At the r²SCAN level, a Zn atom (neighbours O at 1.88, 1.96 and 2.02 Å; H at 1.68 Å; nearest metal Zn at 2.72 Å; 1.68 Å from the defect) at an O vacancy holding two H (charge +2; as one H on metal and a hydroxyl; the missing O was bonded to 1 In and 3 Zn; nearest metals Zn at 1.7 Å, In at 1.9 Å, Zn at 2.2 Å, Zn at 2.7 Å and In at 3.3 Å) in amorphous In-Zn mixed oxide with a molar In-to-Zn ratio of 1:2 (remark: such values missed their lab check; a learned potential made the glass) shows a quadrupole coupling C_Q of ⁶⁷Zn of -23.2 MHz and a field-gradient asymmetry η of 0.44.
At the HSE06 on r2SCAN geometries level, a Zn atom (bonded to 4 O; 3.38 Å from the defect) (the lower in coupling of 2 such) at an O vacancy holding one H (charge +1; as H on metal; the missing O was bonded to 1 Ga and 2 Zn; nearest metals Ga at 1.8 Å, Zn at 1.9 Å, Zn at 2.4 Å, Zn at 3.3 Å and Zn at 3.4 Å) in amorphous Ga-Zn mixed oxide with a molar Ga-to-Zn ratio of 1:2 (remark: such values missed their lab check; a learned potential made the glass) shows a quadrupole coupling C_Q of ⁶⁷Zn of -17.2 MHz.
According to r²SCAN, a Zn atom (bonded to 4 O; 1.91 Å from the defect) at an O vacancy (charge +2; the missing O was bonded to 2 Ga and 1 Zn; nearest metals Ga at 1.8 Å, Zn at 1.9 Å, Ga at 2.7 Å, In at 3.1 Å and Zn at 3.1 Å) in a-InGaZnO (In:Ga:Zn = 1:3:6) (remark: such values missed their lab check; a learned potential made the glass) has a quadrupole coupling C_Q of ⁶⁷Zn of 39.8 MHz and a field-gradient asymmetry η of 0.49.
At the HSE06 on r2SCAN geometries level, a Zn atom (bonded to 5 O at 1.96 to 2.27 Å) in a-InGaZnO (In:Ga:Zn = 1:1:4) (defect-free, quenched sample 5) (remark: such values missed their lab check; a learned potential made the glass) shows a quadrupole coupling C_Q of ⁶⁷Zn of -17.5 MHz.
According to r²SCAN, a Zn atom (bonded to 4 O; 3.90 Å from the defect) at interstitial H (charge -1; as H on metal; nearest metals Zn at 1.7 Å, Zn at 1.7 Å, Zn at 2.6 Å, In at 2.6 Å and In at 3.3 Å) in amorphous In-Zn mixed oxide with a molar In-to-Zn ratio of 1:5 (remark: such values missed their lab check; a learned potential made the glass; usually not the lowest form at this charge) has a quadrupole coupling C_Q of ⁶⁷Zn of 20.8 MHz and a field-gradient asymmetry η of 0.65.
At the HSE06 on r2SCAN geometries level, a Zn atom (bonded to 4 O at 1.95 to 2.03 Å) in amorphous In-Zn mixed oxide with a molar In-to-Zn ratio of 2:1 (defect-free, quenched sample 3) (remark: such values missed their lab check; a learned potential made the glass) shows a quadrupole coupling C_Q of ⁶⁷Zn of -8.3 MHz.
According to r²SCAN, a Zn atom (neighbours O at 1.95, 1.97, 1.99 and 2.02 Å; nearest metal Zn at 2.90 Å; 2.44 Å from the defect) at interstitial H (charge +1; as a hydroxyl; nearest metals Zn at 2.4 Å, Zn at 2.6 Å, Zn at 3.1 Å, Ga at 3.1 Å and Zn at 3.1 Å) in amorphous Ga-Zn mixed oxide with a molar Ga-to-Zn ratio of 1:5 (remark: such values missed their lab check; a learned potential made the glass) has a quadrupole coupling C_Q of ⁶⁷Zn of 17.8 MHz and a field-gradient asymmetry η of 0.67.
At the r²SCAN level, a Zn atom (bonded to 4 O at 1.92 to 2.09 Å) in amorphous Ga-Zn mixed oxide with a molar Ga-to-Zn ratio of 1:1 (defect-free, quenched sample 6) (remark: such values missed their lab check; a learned potential made the glass) shows a quadrupole coupling C_Q of ⁶⁷Zn of 21.1 MHz and a field-gradient asymmetry η of 0.89.